Formula; Symmetry; Theory; Result
Zr3Au4Sn4; I-42m; r2SCAN; "Zr–Au nearest-neighbor distance 2.73 Å; Au–Sn nearest-neighbor distance 2.75 Å"
Ce2Ni3OsSi4; P-4m2; r2SCAN; "Ni–Si nearest-neighbor distance 2.33 Å; Os–Si nearest-neighbor distance 2.39 Å; Ce–Ni nearest-neighbor distance 3.08 Å"
MnCo4Zn; C2/m; r2SCAN; "nearest-neighbour Co–Co distance 2.36 Å; Co–Zn nearest-neighbor distance 2.53 Å; Mn–Co nearest-neighbor distance 2.53 Å"
CoCuGa2; P4/mmm; r2SCAN; "Co–Ga nearest-neighbor distance 2.49 Å; Cu–Ga nearest-neighbor distance 2.57 Å"
YNiSb; P63/mmc; r2SCAN; "Ni–Sb nearest-neighbor distance 2.48 Å; Y–Ni nearest-neighbor distance 3.17 Å"
CrCoIr2; Cmcm; r2SCAN; "Co–Ir nearest-neighbor distance 2.59 Å; Cr–Ir nearest-neighbor distance 2.61 Å"
LaBiSe; I4/mmm; r2SCAN+rVV10; "La–Se nearest-neighbor distance 3.03 Å; nearest-neighbour Bi–Bi distance 3.07 Å"
BaSr3Pd; Cmmm; r2SCAN+rVV10; "Sr–Pd nearest-neighbor distance 3.00 Å; Ba–Pd nearest-neighbor distance 3.04 Å"
YScCr2B8; Pmc21; r2SCAN; "nearest-neighbour B–B distance 1.71 Å; Cr–B nearest-neighbor distance 2.24 Å; Sc–B nearest-neighbor distance 2.55 Å; Y–B nearest-neighbor distance 2.59 Å"
FrZnNiF6; Imma; r2SCAN+U; "Ni–F nearest-neighbor distance 1.83 Å; Zn–F nearest-neighbor distance 1.94 Å; Fr–F nearest-neighbor distance 3.08 Å"
beta-Ta; P42/mnm; r2SCAN; nearest-neighbour Ta–Ta distance 2.64 Å
(O2)Pd2(HF)2(HF2)F8; P-1; r2SCAN+rVV10; "H–F nearest-neighbor distance 1.09 Å; nearest-neighbour O–O distance 1.14 Å; Pd–F nearest-neighbor distance 1.85 Å"
Hf3B4; Immm; r2SCAN; "nearest-neighbour B–B distance 1.83 Å; Hf–B nearest-neighbor distance 2.48 Å"
SrCaMnS3; Pnma; r2SCAN; "Mn–S nearest-neighbor distance 2.35 Å; Ca–S nearest-neighbor distance 2.95 Å; Sr–S nearest-neighbor distance 2.96 Å"
Ce3Nd5N8; R-3m; r2SCAN; "Ce–N nearest-neighbor distance 2.52 Å; Nd–N nearest-neighbor distance 2.56 Å"
C11H18Cl2N4OZn; P-1; r2SCAN+rVV10; "Zn–Cl nearest-neighbor distance 2.22 Å; H–Cl nearest-neighbor distance 2.25 Å"